compound  space group  method  result
KAgO2 (potassium silver oxide)  #15  MACE-MPA-0 (machine-learned potential)  volume per atom 21 Å3/atom
EuLaPt2Zn2  P-3m1  PBEsol  lowest optical-branch frequency at the BZ center (negative for an imaginary mode) 63.15 cm⁻¹